Computed values

Formula; Symmetry; Case; Functional; Result
chalcopyrite MgSiP2; -; temperature: 300; r2SCAN+rVV10; lattice thermal conductivity along c at 300 K by the Boltzmann equation in r2SCAN 24.82 W/(m K)
ordered AuSn0.5Ge0.5; Pmmn; -; r²SCAN; net moment 0.00 μB/atom